Computed values

We ran HSE06 on TiTcO4 in I41md and found that its calculated minimum direct energy gap is 1.78 eV, its crystallographic density Dx is 5.45 g/cm3 and its E_hull (compound itself excluded from the hull) is 19 meV/atom.
When Co₂Al₃Si in No. 129 is calculated with r2SCAN, the mean atomic volume is 14.2 A^3/atom.
We ran r2SCAN+U on AlV₂O₄ in No. 141 and found that its crystallographic density Dx is 4.53 g/cm3, its E_hull (compound itself excluded from the hull) is -46 meV/atom and its total DOS at the Fermi energy is 0.11 per eV per atom.
We ran r2SCAN with spin-orbit coupling in second variation on Mg4VO5 in R-3m and found that its K (r2SCAN) is 0.03 MJ/m³, its magnetocrystalline anisotropy energy per magnetic atom (r2SCAN) is 0.018 meV and its orbital moment mL of the most magnetic atom calculated with r²SCAN is -0.023 μ_B.
We ran r2SCAN on Cr2GaC in P63/mmc and found that its largest site-resolved magnetic moment is 1.84 μ_B, its μ_0M_s is 0.00 T, its absolute spin polarisation at the Fermi level is 0.00 % and its FM stabilisation energy against the most favourable competing order is -102 meV per magnetic atom.
When Na2WTcO6 in P21/c is calculated with r2SCAN+U, the formation enthalpy is -2.12 eV/atom.
When TiMo₄Re₂Se₈ in No. 2 is calculated with r2SCAN, the net spin moment is 0.00 μB/atom.
We ran r2SCAN on the (112̄6) surface of Ti₂MoFe₆ in No. 166 and found that its surface energy σ is 2.65 J m⁻².
We ran r2SCAN+U on BiCrO3 in Pnma and found that its weak ferromagnetic magnetization μ_0M is 11.6 mT.
When Ag₂S₂O₅ in No. 5 is calculated with r2SCAN+rVV10, the mean atomic volume is 13.8 A^3/atom.
When NiMnO₃ in No. 58 is calculated with r2SCAN+U, the bulk modulus K is 151 GPa.
We ran r2SCAN+rVV10 on MnTaNb₂S₆ in No. 182 and found that its formation enthalpy is -1.33 eV/atom.
When BeMn2TeF4 in P-4 is calculated with r2SCAN+U, the largest site-resolved magnetic moment is 4.03 μ_B, the μ_0M_s is 0.00 T and the FM stabilisation energy against the most favourable competing order is -10 meV per magnetic atom.
When Bi₂TcO₅ in No. 130 is calculated with r2SCAN+rVV10, the net spin moment is 0.00 μB/atom.
When NiInGe in No. 160 is calculated with r2SCAN, the formation enthalpy is -0.08 eV/atom.
When ZnAl₂TaS₆ in No. 10 is calculated with r2SCAN+rVV10, the crystallographic density Dx is 4.45 g/cm3, the E_hull (compound itself excluded from the hull) is 26 meV/atom, the cohesive energy (E_coh) is 4.79 eV/atom and the total DOS at the Fermi energy is 0.09 per eV per atom.
When WNi₃P₅ in No. 11 is calculated with r2SCAN+rVV10, the mean atomic volume is 13.1 A^3/atom.
When BaLa3Y2ScHfO12 in P21 is calculated with r2SCAN, the mean atomic volume is 14.6 A^3/atom.
We ran r2SCAN on Ti₃CoN in No. 221 and found that its mean atomic volume is 13.3 A^3/atom.
When the (1̄11) surface of Mn₅SiO₁₂ in No. 2 is calculated with r2SCAN+U, the surface energy σ is 1.31 J m⁻².
We ran r2SCAN+rVV10 on dinickel trisulfide in No. 59 and found that its formation enthalpy is -0.30 eV/atom.
We ran r2SCAN+U on MgMn₇O₁₂ in No. 205 and found that its crystallographic density Dx is 4.79 g/cm3.
When vanadium(IV) oxide in No. 60 (bands: r2scan, kelvin: 600) is calculated with r2SCAN+DMFT on the frontier bands at 600 K, the instantaneous local magnetic moment along one axis from DMFT on the frontier bands is 1 μ_B.
We ran r2SCAN+rVV10 on KBi₂VO₆ in No. 9 and found that its net spin moment is 0.00 μB/atom.